- SnCl2(NH2)2 → SnCl2(NH2) + NH2 (gas phase): CCSD(T)//ωB97X-D3(BJ) (remark: not checked against measurements) dissociation energy at 0 K 3.12 eV